Simulation summary

Co4 In1 S8 in F-43m, No. 216
functional: DFT-r2SCAN
main component V_zz of the EFG tensor at Co: -1.12 ×10²¹ V/m²
(V_xx − V_yy)/V_zz at the Co site: 0.00
Co quadrupolar coupling constant C_Q (absolute value): 11.3 MHz
highest Co NQR frequency: 2.43 MHz
main component V_zz of the EFG tensor at In: 0.00 ×10²¹ V/m²

CdAlRhO4 in P4122
functional: DFT-r2SCAN
main component V_zz of the EFG tensor at Rh: 1.84 ×10²¹ V/m²
(V_xx − V_yy)/V_zz at the Rh site: 0.48

Al5 Cu2 Zr1 in I4/mmm, No. 139
functional: DFT-r2SCAN
main component V_zz of the EFG tensor at Zr: -0.18 ×10²¹ V/m²
(V_xx − V_yy)/V_zz at the Zr site: 0.00
Zr quadrupolar coupling constant C_Q (absolute value): 0.762 MHz
highest Zr NQR frequency: 0.229 MHz
main component V_zz of the EFG tensor at Cu: 0.77 ×10²¹ V/m²
(V_xx − V_yy)/V_zz at the Cu site: 0.00

K1 S2 Se1 Si1 Tl1 in C2/m, No. 12
functional: r2SCAN+rVV10
main component V_zz of the EFG tensor at K: 1.11 ×10²¹ V/m²
(V_xx − V_yy)/V_zz at the K site: 0.42
K quadrupolar coupling constant C_Q (absolute value): 1.62 MHz
highest K NQR frequency: 0.833 MHz
main component V_zz of the EFG tensor at Tl: 6.79 ×10²¹ V/m²
(V_xx − V_yy)/V_zz at the Tl site: 0.58